First-principles data

Task: estimate the HSE06 on r2SCAN geometries result for an O atom (bonded to 2 In and 2 Zn; 3.41 Å from the defect) at an O vacancy (charge +2; the missing O was bonded to 3 In; nearest metals In at 2.2 Å, In at 2.3 Å, In at 2.6 Å, Ga at 3.3 Å and Zn at 3.7 Å) in reduced-density amorphous InGaZnO4 (ρ = 4.75 g cm⁻³) (remark: such values missed their lab check; a learned potential made the glass; includes a lasting rearrangement of the glass).
Answer: oxygen-17 quadrupolar coupling C_Q -3.48 MHz